1. zinc-blende-type ZnO alloyed with Na and In at cation fractions of 25% and 25%, respectively, unstressed, disorder represented by a single Zn$_{24}$Na$_{12}$In$_{12}$O$_{48}$ quasirandom cell: HSE06 on r2SCAN+rVV10 geometries (remark: not checked against measurements; a structure has almost no gap, so the k-mesh may be too coarse) energy relative to the wurtzite phase 40.3 meV per formula unit
2. reaction CH3* → CH2* + H* on Si-terminated IrSi(011) (axes b < a < c) precovered with 8.9 CH3 per nm², A = 1.57 nm²: r2SCAN+rVV10//rev-vdW-DF2 (remark: not checked against measurements; the layer has a lower arrangement that the search missed) reaction energy (each species adsorbed separately) -0.60 eV
3. (2×1) reconstruction of clean Si(001), band of the symmetric Si-Cl stretch of Cl bonded to Si (one mode per cell) at the reacting site after the step SiH2Cl2(g) → SiHCl2* + H* (at the two atoms of one dimer (bare Si and bare C)), simulation cell of 2.4 nm²: rev-vdW-DF2 (remark: not checked against measurements; the product may have lower forms) infrared intensity (per cell, field normal to the surface) 14 km/mol
4. monoclinic gallium sesquioxide, Be replacing Ga paired with Ca replacing Ga (BeGa–CaGa), charge 0, on the Ga site with 4 O at 1.84 to 1.87 Å and the Ga site with 6 O at 1.94 to 2.08 Å, atom: Be with 4 O at 1.57 to 1.72 Å, part of the defect: DFT-r2SCAN Bader charge of Be (ground state) 1.73 e
5. (101) surface of α-cristobalite SiO$_{2}$ with 4.9 Q³ silanols/nm², band of the Si-O stretch of OH bonded to Hf and Si (one mode per cell) at the reacting site before the step O-HfCl3* + MeNH2 → O-HfCl2(NHMe)* + HCl (earlier: HfCl4 binds at O-H and loses Cl as HCl), simulation cell of 1.6 nm²: r2SCAN+rVV10 (remark: not checked against measurements; less sure, as it couples to atoms that were held) infrared intensity (per cell, field normal to the surface) 30 km/mol
6. hexagonal gallium mononitride, Nb replacing Ga (NbGa), lowest-energy structure taken separately for each charge: DD-r2SCAN (remark: not checked against measurements) lowest principal value of the elastic dipole (positive if it expands the crystal) (charge +2, Fermi level at the valence band top) 2.4 eV, middle principal value of the elastic dipole (positive if it expands the crystal) (charge +2, Fermi level at the valence band top) 11.5 eV, highest principal value of the elastic dipole (positive if it expands the crystal) (charge +2, Fermi level at the valence band top) 11.5 eV
7. bare Al(111) substrate, ordered monolayer of the alkyne C12H5F17 (R-C≡CH → RCC* + ½ H2, R = 1H,1H,2H,2H-perfluorodecyl), surface density 3.63 molecules per nm², 1 in each cell: rev-vdW-DF2 number of gauche bonds in the tails 0 per cell, mean number of bonds to the surface 2 per molecule, mean bond length from the molecule's C to the surface's Al 2.18 Å
8. (100) surface of Si$_{0.5}$Ge$_{0.5}$ in the 2×1 reconstruction with one H at each end of every dimer, etch step (*Si)2GeH2 → the surface without it + GeH2(g) (GeH2 leaving; once the site has reacted with 1 H2), at the Ge that starts bonded to H at 1.53, H at 1.54, Si at 2.39 and Si at 2.40 Å, whose 2.40 Å bond breaks, whose 2.39 Å bond breaks, 1.22 nm² cell: HSE06-D3(BJ)//r2SCAN+rVV10 (remark: r2SCAN+rVV10 missed its lab check on desorption; one random arrangement of the alloy) reaction energy (to the separated products) 4.53 eV